Q: What does DD-PBE0 give for F_O in amorphous In-Ga-Zn-O (In:Ga:Zn = 1:1:2) (O site with In–O bonds of 2.04 and 2.17 Å and Zn–O bonds of 2.07 and 2.10 Å before substitution) (remark: a learned potential made the glass; not checked against measurements; one site in one model)?
A: The ΔE_rxn of O vacancy filling (½F2 reference, charge 0 → +1, E_F = E_C, negative when favored) is -3.21 eV and the ΔE_rxn of O vacancy filling (½F2 reference, charge +2 → +1, E_F = E_C, negative when favored) is -5.38 eV.

Task: estimate the HSE06 hybrid DFT result for a substitutional chlorine impurity (Cl_O) in amorphous InGaZnO4 (O site with Zn–O = 1.96 Å and In–O = 2.03, 2.08 Å before defect formation) (remark: a learned potential made the glass; not checked against measurements; one site in one model).
Answer: ΔE_rxn of O vacancy filling (½Cl2 reference, charge 0 → +1, E_F = E_C, negative when favored) -1.61 eV and ΔE_rxn of O vacancy filling (½Cl2 reference, charge +2 → +1, E_F = E_C, negative when favored) -1.79 eV

Q: What does HISS give for N_O in amorphous In-Ga-Zn-O (In:Ga:Zn = 3:2:1) (averaged across sites) (remark: a learned potential made the glass; not checked against measurements, and a related check on crystals missed)?
A: The ΔE_rxn of O vacancy filling (½N2 reference, charge 0 → -1, E_F = E_C, negative when favored) is -0.47 eV and the ΔE_rxn of O vacancy filling (½N2 reference, charge +2 → -1, E_F = E_C, negative when favored) is -0.95 eV.

Task: estimate the HSE06 hybrid DFT result for N_O in amorphous In-Ga-Zn-O (In:Ga:Zn = 3:1:1) (at an O site with original In–O bond lengths of 2.12, 2.24, 2.34 and 2.37 Å) (remark: a learned potential made the glass; not checked against measurements, and a related check on crystals missed; one site in one model).
Answer: ΔE_rxn of O vacancy filling (½N2 reference, charge 0 → -1, E_F = E_C, negative when favored) 0.88 eV and ΔE_rxn of O vacancy filling (½N2 reference, charge +2 → -1, E_F = E_C, negative when favored) 1.88 eV

Task: estimate the HSE06 hybrid DFT result for one Cl atom replacing one O atom in amorphous In-Ga oxide (In:Ga atomic ratio 2:1) (O site originally coordinated by two Ga at 1.87 and 1.89 Å and two In at 2.41 and 2.47 Å) (remark: a learned potential made the glass; not checked against measurements; one site in one model).
Answer: ΔE_rxn of O vacancy filling (½Cl2 reference, charge 0 → +1, E_F = E_C, negative when favored) -1.81 eV and ΔE_rxn of O vacancy filling (½Cl2 reference, charge +2 → +1, E_F = E_C, negative when favored) -1.21 eV

Q: What does HISS give for F_O in amorphous In-Ga-Zn-O (In:Ga:Zn = 1:4:1) (site: O, original first shell: 3 Ga at 1.85/1.90/2.13 Å + 1 Zn at 2.20 Å) (remark: a learned potential made the glass; not checked against measurements; one site in one model)?
A: The ΔE_rxn of O vacancy filling (½F2 reference, charge 0 → +1, E_F = E_C, negative when favored) is -4.35 eV and the ΔE_rxn of O vacancy filling (½F2 reference, charge +2 → +1, E_F = E_C, negative when favored) is -5.24 eV.

Q: What does DD-PBE0 give for N_O in amorphous In-Ga-Zn-O (In:Ga:Zn = 10:1:1) (averaged across sites) (remark: a learned potential made the glass; not checked against measurements, and a related check on crystals missed; the sites that gave a value needn't be typical)?
A: The ΔE_rxn of O vacancy filling (½N2 reference, charge 0 → -1, E_F = E_C, negative when favored) is 0.69 eV and the ΔE_rxn of O vacancy filling (½N2 reference, charge +2 → -1, E_F = E_C, negative when favored) is 0.40 eV.

Task: estimate the r2SCAN meta-GGA result for F on O's site in amorphous In-Ga-Zn oxide (In:Ga:Zn = 2:1:3) (at an O site originally bonded to In at 2.15 Å, In at 2.18 Å, In at 2.22 Å, In at 2.28 Å) (remark: a learned potential made the glass; not checked against measurements; one site in one model).
Answer: ΔE_rxn of O vacancy filling (½F2 reference, charge +2 → +1, E_F = E_C, negative when favored) -4.04 eV

Task: estimate the DD-PBE0 result for one N atom replacing one O atom in amorphous Ga-Zn oxide (Ga:Zn atomic ratio 5:1) (3-fold O site, pre-defect distances 1.80/1.83 Å to Ga and 2.03 Å to Zn) (remark: a learned potential made the glass; not checked against measurements, and a related check on crystals missed; one site in one model).
Answer: ΔE_rxn of O vacancy filling (½N2 reference, charge 0 → -1, E_F = E_C, negative when favored) -0.22 eV and ΔE_rxn of O vacancy filling (½N2 reference, charge +2 → -1, E_F = E_C, negative when favored) -3.19 eV

Task: estimate the HSE06 hybrid DFT result for N on O's site in amorphous Ga2O3 (at an O site originally bonded to Ga at 1.82 Å, Ga at 1.91 Å, Ga at 1.95 Å) (remark: a learned potential made the glass; not checked against measurements, and a related check on crystals missed; one site in one model).
Answer: ΔE_rxn of O vacancy filling (½N2 reference, charge 0 → -1, E_F = E_C, negative when favored) -0.19 eV and ΔE_rxn of O vacancy filling (½N2 reference, charge +2 → -1, E_F = E_C, negative when favored) -1.16 eV

Task: estimate the DD-PBE0 result for N_O in amorphous In-Ga-Zn-O (In:Ga:Zn = 5:1:6) (O site originally coordinated by two Zn at 2.02 and 2.03 Å and two In at 2.17 and 2.19 Å) (remark: a learned potential made the glass; not checked against measurements, and a related check on crystals missed; one site in one model).
Answer: ΔE_rxn of O vacancy filling (½N2 reference, charge 0 → -1, E_F = E_C, negative when favored) 0.67 eV and ΔE_rxn of O vacancy filling (½N2 reference, charge +2 → -1, E_F = E_C, negative when favored) 0.63 eV

Task: estimate the HISS result for Cl_O in amorphous In-Ga-Zn-O (In:Ga:Zn = 2:3:1) (3-fold O site, pre-defect distances 1.84/1.85 Å to Ga and 2.16 Å to In) (remark: a learned potential made the glass; not checked against measurements; one site in one model).
Answer: ΔE_rxn of O vacancy filling (½Cl2 reference, charge 0 → +1, E_F = E_C, negative when favored) -1.84 eV and ΔE_rxn of O vacancy filling (½Cl2 reference, charge +2 → +1, E_F = E_C, negative when favored) -2.86 eV

Task: estimate the DD-PBE0 result for a substitutional fluorine impurity (F_O) in amorphous In2O3 (at an O site with original In–O bond lengths of 2.15, 2.17, 2.20 and 2.33 Å) (remark: a learned potential made the glass; not checked against measurements; one site in one model).
Answer: ΔE_rxn of O vacancy filling (½F2 reference, charge 0 → +1, E_F = E_C, negative when favored) -4.06 eV and ΔE_rxn of O vacancy filling (½F2 reference, charge +2 → +1, E_F = E_C, negative when favored) -4.12 eV

Q: What does HSE06 (relaxed in HSE06) give for one N atom replacing one O atom in amorphous Ga-Zn oxide (Ga:Zn atomic ratio 1:5) (O site with Ga–O = 1.80 Å and Zn–O = 1.89, 1.98 Å before defect formation) (remark: a learned potential made the glass; not checked against measurements, and a related check on crystals missed; one site in one model)?
A: The ΔE_rxn of O vacancy filling (½N2 reference, charge 0 → -1, E_F = E_C, negative when favored) is 0.67 eV and the ΔE_rxn of O vacancy filling (½N2 reference, charge +2 → -1, E_F = E_C, negative when favored) is -0.25 eV.

Task: estimate the HSE06 (relaxed in HSE06) result for F_O in amorphous In-Ga-Zn-O (In:Ga:Zn = 3:1:2) (3-fold O site, pre-defect distances 1.93/1.94 Å to Zn and 2.05 Å to In) (remark: a learned potential made the glass; not checked against measurements; one site in one model).
Answer: ΔE_rxn of O vacancy filling (½F2 reference, charge 0 → +1, E_F = E_C, negative when favored) -4.30 eV and ΔE_rxn of O vacancy filling (½F2 reference, charge +2 → +1, E_F = E_C, negative when favored) -4.57 eV

Task: estimate the DD-PBE0 result for N on O's site in amorphous In-Zn oxide (In:Zn = 1:1) (at an O site originally bonded to Zn at 1.96 Å, In at 2.09 Å, In at 2.14 Å, Zn at 2.22 Å) (remark: a learned potential made the glass; not checked against measurements, and a related check on crystals missed; one site in one model).
Answer: ΔE_rxn of O vacancy filling (½N2 reference, charge 0 → -1, E_F = E_C, negative when favored) 0.86 eV and ΔE_rxn of O vacancy filling (½N2 reference, charge +2 → -1, E_F = E_C, negative when favored) 1.05 eV

Q: What does r2SCAN meta-GGA give for one F atom replacing one O atom in amorphous Ga-Zn oxide (Ga:Zn atomic ratio 1:2) (3-fold O site, pre-defect distances 1.83/1.85 Å to Ga and 1.99 Å to Zn) (remark: a learned potential made the glass; not checked against measurements; one site in one model)?
A: The ΔE_rxn of O vacancy filling (½F2 reference, charge 0 → +1, E_F = E_C, negative when favored) is -4.26 eV and the ΔE_rxn of O vacancy filling (½F2 reference, charge +2 → +1, E_F = E_C, negative when favored) is -5.29 eV.

Task: estimate the r2SCAN meta-GGA result for N_O in amorphous In-Ga-Zn-O (In:Ga:Zn = 2:1:1) (O site originally coordinated by two Ga (1.86, 1.88 Å), one Zn (2.10 Å) and one In (2.14 Å)) (remark: a learned potential made the glass; not checked against measurements, and a related check on crystals missed; one site in one model).
Answer: ΔE_rxn of O vacancy filling (½N2 reference, charge 0 → -1, E_F = E_C, negative when favored) -0.39 eV and ΔE_rxn of O vacancy filling (½N2 reference, charge +2 → -1, E_F = E_C, negative when favored) -0.13 eV

Q: What does HSE06 hybrid DFT give for N on O's site in amorphous In-Ga oxide (In:Ga = 3:1) (mean over sites) (remark: a learned potential made the glass; not checked against measurements, and a related check on crystals missed; the sites that gave a value needn't be typical)?
A: The ΔE_rxn of O vacancy filling (½N2 reference, charge 0 → -1, E_F = E_C, negative when favored) is 0.47 eV.

Q: What does HSE06 (relaxed in HSE06) give for one N atom replacing one O atom in amorphous In-Ga oxide (In:Ga atomic ratio 1:1) (at an O site originally bonded to Ga at 1.82 Å, In at 2.03 Å, Ga at 2.11 Å) (remark: a learned potential made the glass; not checked against measurements, and a related check on crystals missed; one site in one model; includes a lasting rearrangement of the glass)?
A: The ΔE_rxn of O vacancy filling (½N2 reference, charge 0 → -1, E_F = E_C, negative when favored) is 0.81 eV.

Q: What does r2SCAN meta-GGA give for N on O's site in amorphous In-Ga-Zn oxide (In:Ga:Zn = 1:2:1) (at an O site originally bonded to Ga at 1.82 Å, Ga at 1.90 Å, In at 2.20 Å) (remark: a learned potential made the glass; not checked against measurements, and a related check on crystals missed; one site in one model)?
A: The ΔE_rxn of O vacancy filling (½N2 reference, charge 0 → -1, E_F = E_C, negative when favored) is 0.05 eV and the ΔE_rxn of O vacancy filling (½N2 reference, charge +2 → -1, E_F = E_C, negative when favored) is 0.47 eV.

Task: estimate the HISS result for one Cl atom replacing one O atom in amorphous Ga-Zn oxide (Ga:Zn atomic ratio 2:1) (site: O, original bonds: O–Ga 1.86 Å, O–Ga 1.92 Å, O–Ga 2.02 Å) (remark: a learned potential made the glass; not checked against measurements; one site in one model).
Answer: ΔE_rxn of O vacancy filling (½Cl2 reference, charge 0 → +1, E_F = E_C, negative when favored) -1.65 eV and ΔE_rxn of O vacancy filling (½Cl2 reference, charge +2 → +1, E_F = E_C, negative when favored) -2.69 eV

Task: estimate the HSE06 (relaxed in HSE06) result for one F atom replacing one O atom in amorphous In-Zn oxide (In:Zn atomic ratio 2:1) (O site with Zn–O = 1.90 Å and In–O = 2.05, 2.08 Å before defect formation) (remark: a learned potential made the glass; not checked against measurements; one site in one model).
Answer: ΔE_rxn of O vacancy filling (½F2 reference, charge 0 → +1, E_F = E_C, negative when favored) -4.07 eV and ΔE_rxn of O vacancy filling (½F2 reference, charge +2 → +1, E_F = E_C, negative when favored) -3.59 eV

Task: estimate the DD-PBE0 result for one N atom replacing one O atom in amorphous In-Ga oxide (In:Ga atomic ratio 1:5) (site: O, original bonds: O–Ga 1.84 Å, O–Ga 1.84 Å, O–Ga 1.92 Å) (remark: a learned potential made the glass; not checked against measurements, and a related check on crystals missed; one site in one model).
Answer: ΔE_rxn of O vacancy filling (½N2 reference, charge 0 → -1, E_F = E_C, negative when favored) -1.65 eV and ΔE_rxn of O vacancy filling (½N2 reference, charge +2 → -1, E_F = E_C, negative when favored) -4.40 eV

Task: estimate the r2SCAN meta-GGA result for one N atom replacing one O atom in amorphous Ga-Zn oxide (Ga:Zn atomic ratio 1:1) (O site with Ga–O = 1.79 Å and Zn–O = 1.90, 1.95 Å before defect formation) (remark: a learned potential made the glass; not checked against measurements, and a related check on crystals missed; one site in one model).
Answer: ΔE_rxn of O vacancy filling (½N2 reference, charge 0 → -1, E_F = E_C, negative when favored) 0.25 eV and ΔE_rxn of O vacancy filling (½N2 reference, charge +2 → -1, E_F = E_C, negative when favored) -0.97 eV

Q: What does HSE06 (relaxed in HSE06) give for N on O's site in amorphous In-Ga-Zn oxide (In:Ga:Zn = 4:1:1) (at an O site originally bonded to Ga at 1.82 Å, In at 2.11 Å, In at 2.17 Å) (remark: a learned potential made the glass; not checked against measurements, and a related check on crystals missed; one site in one model)?
A: The ΔE_rxn of O vacancy filling (½N2 reference, charge 0 → -1, E_F = E_C, negative when favored) is 0.93 eV and the ΔE_rxn of O vacancy filling (½N2 reference, charge +2 → -1, E_F = E_C, negative when favored) is 1.69 eV.

Task: estimate the HISS result for N on O's site in amorphous In-Ga-Zn oxide (In:Ga:Zn = 2:1:2) (at an O site originally bonded to Zn at 1.98 Å, In at 2.08 Å, In at 2.09 Å) (remark: a learned potential made the glass; not checked against measurements, and a related check on crystals missed; one site in one model).
Answer: ΔE_rxn of O vacancy filling (½N2 reference, charge 0 → -1, E_F = E_C, negative when favored) 0.34 eV and ΔE_rxn of O vacancy filling (½N2 reference, charge +2 → -1, E_F = E_C, negative when favored) -0.33 eV

Q: What does HSE06 hybrid DFT give for one N atom replacing one O atom in amorphous In-Ga oxide (In:Ga atomic ratio 1:2) (O site with Ga–O bonds of 1.85 and 2.21 Å and In–O bonds of 2.12 and 2.19 Å before substitution) (remark: a learned potential made the glass; not checked against measurements, and a related check on crystals missed; one site in one model)?
A: The ΔE_rxn of O vacancy filling (½N2 reference, charge 0 → -1, E_F = E_C, negative when favored) is -0.92 eV and the ΔE_rxn of O vacancy filling (½N2 reference, charge +2 → -1, E_F = E_C, negative when favored) is -1.77 eV.

Task: estimate the r2SCAN meta-GGA result for Cl on O's site in amorphous In-Ga-Zn oxide (In:Ga:Zn = 1:3:6) (at an O site originally bonded to Ga at 1.82 Å, Ga at 1.83 Å, Zn at 1.98 Å) (remark: a learned potential made the glass; not checked against measurements; one site in one model).
Answer: ΔE_rxn of O vacancy filling (½Cl2 reference, charge 0 → +1, E_F = E_C, negative when favored) -1.11 eV and ΔE_rxn of O vacancy filling (½Cl2 reference, charge +2 → +1, E_F = E_C, negative when favored) -1.92 eV

Q: What does DD-PBE0 give for F_O in amorphous In-Ga-Zn-O (In:Ga:Zn = 1:3:2) (averaged across sites) (remark: a learned potential made the glass; not checked against measurements)?
A: The ΔE_rxn of O vacancy filling (½F2 reference, charge 0 → +1, E_F = E_C, negative when favored) is -3.48 eV and the ΔE_rxn of O vacancy filling (½F2 reference, charge +2 → +1, E_F = E_C, negative when favored) is -5.15 eV.

Task: estimate the r2SCAN meta-GGA result for N on O's site in amorphous In-Ga-Zn oxide (In:Ga:Zn = 5:1:3) (at an O site originally bonded to Ga at 1.92 Å, Zn at 2.14 Å, In at 2.26 Å, In at 2.28 Å) (remark: a learned potential made the glass; not checked against measurements, and a related check on crystals missed; one site in one model).
Answer: ΔE_rxn of O vacancy filling (½N2 reference, charge 0 → -1, E_F = E_C, negative when favored) -0.51 eV and ΔE_rxn of O vacancy filling (½N2 reference, charge +2 → -1, E_F = E_C, negative when favored) 0.23 eV